First-principles data

RPBE//rev-vdW-DF2 run on CH3OH(ads) → CH2OH(ads) + H(ads) on Ir(111) at a Cl precoverage of 7.8 nm⁻², 1.03 nm² cell (remark: the layer rearranges into a higher form than its reference, and a lower one may exist; the barrier may be too high, as the path starts above the reactants' lowest state; the search may have missed a lower arrangement of the layer; the reactant is unbound in this method, so this means little) finished: intrinsic activation energy of the surface step, from the adsorbed reactant = 1.09 eV
RPBE//rev-vdW-DF2 run on bond cleavage in N2O* to yield N2* and O* on Ru(0001) with an acetylacetonate adlayer of 2.5 ligands nm⁻², 1.59 nm² cell, acac: acetylacetonate finished: intrinsic activation energy of the surface step, from the adsorbed reactant = 0.12 eV, activation barrier for the back reaction starting from separately adsorbed products = 3.05 eV, E_TS − E(gas-phase reactant) = -0.02 eV
rev-vdW-DF2 run on reaction Mo(CH2CHCH2)Cp(CO)2* → Mo(CH2CHCH2)(CO)2* + (Cp)* on Mo(321) precovered with 1.8 CH2CHCH2 per nm², 1.67 nm² cell (remark: this method missed its lab check on clean surfaces' barriers; the layer rearranges into a higher form than its reference, and a lower one may exist; an adsorbate's ring lies on the surface, and has nearly left its metal; the search may have missed a lower arrangement of the layer) finished: intrinsic activation energy of the surface step, from the adsorbed reactant = 0.64 eV
optB88-vdW//rev-vdW-DF2 run on CH3OH(a) → CH2OH(a) + H(a) on RuAl(110)-Al/Ru (remark: the same calculation in rev-vdW-DF2 missed its lab check) finished: intrinsic activation energy of the surface step, from the adsorbed reactant = 0.76 eV, E_TS − E(gas-phase reactant) = 0.04 eV
rev-vdW-DF2 run on SiHSi* dissociation to SiH* + Si* at the (100) surface of rhodium (remark: this method missed its lab check; an adsorbate has partly split) finished: intrinsic activation energy of the surface step, from the adsorbed reactant = 1.02 eV